Computed values

We ran PBE0-D3(BJ) on gaseous Ru(PF3)3 (remark: a ground state's spin is unsure) and found that its shortest Ru-P distance (centre to ligand) is 2.097 Å, its longest Ru-P distance (centre to ligand) is 2.191 Å, its intrinsic atomic orbital charge on the central Ru is -0.34 e and its Bader charge on the central Ru is -0.03 e. When the gas-phase dissociative electron attachment e⁻ + Ta(NtBu)F2 → Ta(NtBu)F + F⁻ is calculated with r2SCAN-D4//ωB97X-D3(BJ) (remark: not checked against measurements), the thermochemical threshold energy at 0 K is 3.46 eV. We ran HSE06 on manganese atom replacing zirconium in a free-standing 1T-ZrS2 monolayer (remark: such sites, shapes and spins missed their lab check) and found that its net spin moment (charge 0) is 3 μB, its distance from the Mn atom to its nearest neighbour, S (charge 0) is 2.41 Å, its Bader charge of the Mn atom (charge 0) is 1.38 e, its net spin moment (charge -1) is 4 μB, its distance from the Mn atom to its nearest neighbour, S (charge -1) is 2.42 Å and its Bader charge of the Mn atom (charge -1) is 1.37 e. We ran r2SCAN+rVV10 on one H2 molecule on free-standing monolayer 1H-WSe2 with two Se vacancies, one in each face and as close as they can be (remark: r2SCAN+rVV10 missed its lab check on the few such cases measured; one such state, which may not be the lowest) and found that its energy relative to the free gas (dissociated and chemisorbed) is -0.45 eV. When an ordered monolayer of the phosphonic acid C12H27O3P (R-PO(OH)2 → RPO3H* + ½ H2, R = dodecyl) on pristine Cu(111) (areal density 4.55 nm⁻², 1-molecule supercell) is calculated with rev-vdW-DF2 (remark: this kind of calculation missed its lab check; such changes were mostly too negative), the change in work function on coating is -1.04 eV. We ran rev-vdW-DF2 on BHN(C(CH3)(NCH3))(CH3) adsorbed on Ru(10-15) (remark: a bond is so stretched that an adsorbate may be little more than its pieces) and found that its net Bader charge on the adsorbate is -0.20 e, its work function change on adsorption (one adsorbate per 1.35 nm²) is -1.03 eV and its highest harmonic wavenumber of the adsorbate is 3060 cm-1. We ran rev-vdW-DF2 on the band of the Si-H stretch of SiH bonded to three Si (one mode per cell) at the reacting site after the step SiH3Cl(g) → SiH2Cl* + H* (at the two atoms of one dimer (bare Si and bare Si)) on adsorbate-free Si(001)-(2x1) (simulation cell of 2.4 nm²) (remark: the product may have lower forms) and found that its harmonic wavenumber is 2078 cm-1. We ran transition-state theory on ωB97M(2)//PBE0-D3(BJ) on the gas-phase reaction Mo(OEt)6 + NH3 → Mo(NH2)(OEt)5 + EtOH (remark: not checked against measurements; the barrier from the reactants' complex may be much higher) and found that its log10 of the rate per molecule in s⁻¹ under 100 Pa of the co-reactant (200 °C) is -9.4, its log10 of the rate per molecule in s⁻¹ under 100 Pa of the co-reactant (300 °C) is -7.4 and its log10 of the rate per molecule in s⁻¹ under 100 Pa of the co-reactant (400 °C) is -6.1. We ran PBE0-D3(BJ) on gaseous ZnCl2 and found that its dipole moment is 0.00 D, its HOMO energy is -9.17 eV, its calculated HOMO-LUMO gap is 7.49 eV, its zero-point energy is 6.6 kJ/mol, its standard entropy at 298 K is 274 J/(mol K) and its harmonic wavenumber of the strongest infrared band is 519 cm-1. When MoCl5 adsorbed on a full inhibitor layer of 1,3-dimethylimidazol-2-ylidene (bound by IMe → C5H7N2* + ½ H2; 3.4 per nm²) on bare W(110) surface (supercell area of 1.48 nm²) is calculated with r2SCAN+rVV10 (remark: not checked against measurements), the molecular adsorption energy (negative if bound) is -3.44 eV. We ran r2SCAN+rVV10 on the reaction O-Hf(NEtMe)3* + H2O → O-Hf(NEtMe)2(OH)* + HNEtMe (co-reactant's ligand exchange; following O-H* + Hf(NEtMe)4 → O-Hf(NEtMe)3* + HNEtMe; the grafted Hf is bonded to one O and one OH of the surface) on OH-terminated amorphous Ta2O5 (4.7 OH/nm²) (surface supercell of 1.27 nm²) (remark: this method missed its lab check on barriers; a barrierless path may exist; a higher saddle may lie on the way; one patch of a glass that a learned potential made) and found that its activation barrier (from the adsorbed state) is 0.68 eV, its transition-state energy (relative to the separated reactants) is -0.20 eV, its reverse barrier (from the adsorbed products) is 0.96 eV and its overall barrier (largest rise from any state to a later one, desorption included) is 0.98 eV. We ran RPBE + transition-state theory with a kT/h prefactor on regular Si–Si bond near the Si(001)/Si4O5N2 interface (0.1 Å into the amorphous Si4O5N2 from interface 2, total charge 0, reaction: Si-Si + HF → Si-F + H-Si) (remark: one path at one site in one model; the reactants have a lower arrangement; not checked against measurements) and found that its log10 of the zero-point-corrected forward rate per second (at 125 °C) is -2.0 and its log10 of the zero-point-corrected forward rate per second (at 400 °C) is 4.3. When a random atom in In-Ga-Zn oxide (amorphous, 4:1:1 metal atomic ratio) (no defects) is calculated with HSE06 ΔSCF on r2SCAN geometries (remark: not checked against measurements; a learned potential made the glass), the core-level O 1s binding-energy shift (relative to its element's mean in the defect-free film, mean over the 3 sites where it's bonded to 3 In) is -0.26 eV, the core-level O 1s binding-energy shift (relative to its element's mean in the defect-free film, mean over the 8 sites where it's bonded to 3 In and 1 Zn) is -0.07 eV, the core-level O 1s binding-energy shift (relative to its element's mean in the defect-free film, mean over the 3 sites where it's bonded to 4 In) is -0.19 eV, the core-level Zn 2p binding-energy shift (relative to its element's mean in the defect-free film, mean over 8 sites) is -0.03 eV, the core-level Zn 2p binding-energy shift (relative to its element's mean in the defect-free film, lowest of 8 sites) is -0.36 eV and the core-level Zn 2p binding-energy shift (relative to its element's mean in the defect-free film, highest of 8 sites) is 0.31 eV. When a surface Ru atom (bonded to 6 Al and 4 Ru, and to S of the adsorbate; 0.2 Å above the adsorbate-free surface's top heavy atom) beside reacted SF6 (split into F3S (on Ru), 2 × F (on Al and Ru) and F (on Al)) on bare RuAl(110) (coverage 1.00 per nm²) is calculated with r2SCAN+rVV10 (remark: other products may be lower), the shortest bond length Ru-Al is 2.54 Å, the longest bond length Ru-Al is 2.75 Å, the shortest bond length Ru-Ru is 3.02 Å, the longest bond length Ru-Ru is 3.14 Å and the bond length Ru-S (to the adsorbate) is 2.01 Å. When a Zn atom (bonded to 4 O; 2.37 Å from the defect) at an O vacancy (charge 0; the missing O was bonded to 1 In and 3 Zn; nearest metals In at 1.5 Å, Zn at 1.5 Å, Zn at 2.4 Å, Zn at 2.9 Å and In at 3.5 Å) in amorphous In-Ga-Zn oxide (In:Ga:Zn = 5:1:6) is calculated with LAK on r2SCAN geometries (remark: such values missed their lab check; a learned potential made the glass; it may ionize in a larger cell), the quadrupole coupling C_Q of ⁶⁷Zn is 29.3 MHz. We ran RPBE on an Ag dopant on a Co site (Ag_Co) in B20 cobalt monosilicide (remark: not checked against measurements) and found that its relaxation volume is 9.3 Å³, its slope of the formation energy with tensile biaxial strain in the (001) plane is -145 meV/% and its slope of the formation energy with tensile strain under uniaxial stress along [100] is -52 meV/%. We ran PBEsol on orthorhombic nickel monosilicide [Pnma] (isostructural with MnP, axes chosen so that b < a < c, pulled parallel to [001], only the axial stress nonzero) (remark: the same calculation in r2SCAN missed its lab check; the functionals may not fail in the same way; not well converged with the k-mesh, so an early peak may not be real) and found that its ideal tensile strength (first peak of the true stress) is 6.27 GPa. When gaseous Ru(MeCp)(NH2)⁻ (doublet, anion of: amido(methylcyclopentadienyl)ruthenium) is calculated with ωB97X-D3(BJ), the zero-point energy is 3.670 eV. We ran r2SCAN on an O atom (neighbours Ga at 1.91 Å (which has 5 O), In at 2.12 Å (6 O), In at 2.13 Å (5 O); 2.78 Å from the defect) at an O vacancy (charge 0; the missing O was bonded to 1 In and 2 Ga; nearest metals In at 1.5 Å, Ga at 1.8 Å, Ga at 2.5 Å, Ga at 3.4 Å and Ga at 3.7 Å) in amorphous indium-gallium oxide (1:5 In:Ga) (remark: not checked against measurements; a learned potential made the glass; with the core hole its sign may differ) and found that its initial-state O 1s binding-energy shift (relative to its element's mean in the defect-free film) is -0.19 eV and its initial-state O 1s binding-energy shift (relative to the same atom without the defect) is -0.56 eV. When an ordered alloy formed by replacing 1 out of every 8 N atoms with As in aluminum nitride [P6_3mc] (wurtzite, charge-neutral Al8N7As supercell, space group P3m1, (10-10)[-12-10] shear, other stress components relaxed) is calculated with HSE06 on r2SCAN geometries (remark: on a coarse k-mesh that may miss the band edges), the band gap (from the highest filled to the lowest empty level, so zero if the guest adds carriers, at r2SCAN's highest stress) is 3.00 eV. We ran r2SCAN on a Zn atom (bonded to 4 O; 3.27 Å from the defect) at an O vacancy holding one H (charge -1; as H on metal; the missing O was bonded to 1 In and 2 Zn; nearest metals Zn at 1.2 Å, In at 1.9 Å, Zn at 2.1 Å, Ga at 3.1 Å and Zn at 3.7 Å) in amorphous InGaZnO4 of low density (5.53 g/cm³) (remark: not checked against measurements; a learned potential made the glass; metals trap two of the electrons, and in HSE06 such forms are almost never as stable as charge +1; includes a lasting rearrangement of the glass; without the cell's charged background, about 0.2 eV higher per unit of positive charge; with the core hole its sign may differ) and found that its initial-state Zn 1s binding-energy shift (relative to its element's mean in the defect-free film) is -0.38 eV and its initial-state Zn 1s binding-energy shift (relative to the same atom without the defect) is 0.00 eV. When a C atom (in C5H7O2; bonded to O and 2 C; one of 2 alike) of reacted acetylacetone (enol) (split into C5H7O2 (on Hf) and H (on N)) on aminated monoclinic HfO2(001), with 3.8 bridging NH2 and 3.8 bridging OH per nm² (coverage 0.95 per nm²) is calculated with r2SCAN+rVV10 (remark: the surface is metastable, as it has a lower form; other products may be lower), the bond length C-O is 1.30 Å, the shortest bond length C-C is 1.38 Å, the longest bond length C-C is 1.50 Å and the height above the adsorbate-free surface's top heavy atom is 1.3 Å. When Li in an interstitial position (Li_i) in alpha-arsenic telluride [C2/m] (dopant-favourable growth limit, μ_Li − μ_Li(elemental) = -1.76 eV) is calculated with r2SCAN+rVV10 with HSE06 band edges + a hydrogenic model with r2SCAN's band mass (remark: a lower state may be missing; not checked against measurements), the formation energy with Fermi level at valence band top (charge 0) is 0.92 eV. When F-atom loss on electron ionization of gaseous SiF(NH2) (products: Si(NH2)⁺ + F + 2 e⁻) is calculated with B2GP-PLYP-D3(BJ)//ωB97X-D3(BJ) (remark: not checked against measurements), the thermochemical threshold energy at 0 K is 13.06 eV. We ran ωB97X-D3(BJ) on gaseous V(NEtMe)4⁺ (singlet, cation of: tetrakis(ethylmethylamido)vanadium) and found that its zero-point energy is 12.188 eV. We ran ωB97M-V/SMD//B3LYP-D4 with 12 explicit outer waters and a learned potential's vibrations on the aqueous conversion of [Fe(C6H4O2)(OH)(H2O)3] (octahedral, sextet, ligand bound by 2 phenolic O) to [Fe(C6H5O2)(OH)2(H2O)3] (octahedral, sextet, ligand bound by 1 phenolic O, protonated at phenolic O) (balanced by liquid water; ligand, in any protonation state: catecholate) (remark: not checked against measurements; unsure by about 10 kJ/mol) and found that its standard Gibbs energy change at 25 °C is 25.0 kJ/mol. We ran transition-state theory with Eckart tunneling on ωB97M-V//ωB97X-D3(BJ) on the gas-phase reaction RuO4 + SiH3NHSiH3 → RuO3(N(SiH3)2)(OH) (second reactant: a molecular model of an imide bridge; surface modeled: silicon nitride) (remark: not checked against measurements; spin-contaminated; part of the path wasn't followed, so the barrier may be higher) and found that its log10 of the rate constant in cm³ molecule⁻¹ s⁻¹ (100 °C, high-pressure limit) is -33.9, its log10 of the rate constant in cm³ molecule⁻¹ s⁻¹ (200 °C, high-pressure limit) is -29.8, its log10 of the rate constant in cm³ molecule⁻¹ s⁻¹ (300 °C, high-pressure limit) is -27.1 and its log10 of the rate constant in cm³ molecule⁻¹ s⁻¹ (400 °C, high-pressure limit) is -25.2. We ran scalar-relativistic r2SCAN on an isolated neutral Tc–Au atom pair (lowest-energy electronic solution found) and found that its energy of the next electron configuration found above the lowest (0.4 Å apart) is 0.64 eV, its energy of the next electron configuration found above the lowest (0.45 Å apart) is 0.92 eV, its energy of the next electron configuration found above the lowest (0.5 Å apart) is 0.22 eV, its energy of the next electron configuration found above the lowest (0.6 Å apart) is 0.16 eV, its energy of the next electron configuration found above the lowest (0.7 Å apart) is 0.25 eV and its energy of the next electron configuration found above the lowest (0.8 Å apart) is 0.02 eV. We ran optB88-vdW//rev-vdW-DF2 on HgI2-type zinc chloride (remark: not checked against measurements; has imaginary modes) and found that its harmonic free energy of formation at 200 °C (from solid Zn and Cl2 gas at 1 bar) is -1.080 eV/atom, its harmonic free energy of formation at 300 °C (from solid Zn and Cl2 gas at 1 bar) is -1.029 eV/atom and its harmonic free energy of formation at 400 °C (from solid Zn and Cl2 gas at 1 bar) is -0.978 eV/atom. We ran r2SCAN+rVV10 on an inhibitor layer of dichlorodimethylsilane (bound by SiMe2Cl2 + H* → SiC2H6Cl* + HCl) on a-SiO2 with a surface OH coverage of 4.1 per nm² (1.45 nm² supercell, coverage of 0.7 molecules/nm²) (remark: one patch of a glass that a learned potential made; the slab has a lower form; this layer may not form) and found that its fraction of the surface covered by the molecules' van der Waals spheres is 0.20, its diameter of the widest opening is 10.1 Å and its mean height of the molecules' top atoms above the surface is 2.9 Å. When the reaction MoCp2Cl2* → Mo(cyclo[CCHCHCHCH])CpCl2* + H* on Mo(110) is calculated with r2SCAN+rVV10//rev-vdW-DF2 (remark: the same calculation in rev-vdW-DF2 missed its lab check; it probably has a faster way to split; no saddle, as the path falls straight to the products; further bonds break past the saddle), the energy of the proposed path's top above the adsorbed reactant is 0.00 eV and the energy of the proposed path's top relative to the gas-phase reactant is -3.61 eV. When the reaction CH3CH2CH2* → CH3CHCH2* + H* on Al-terminated γ-TiAl(110) is calculated with optB88-vdW//rev-vdW-DF2 (remark: the same calculation in rev-vdW-DF2 missed its lab check), the activation barrier from the adsorbed reactant is 0.95 eV.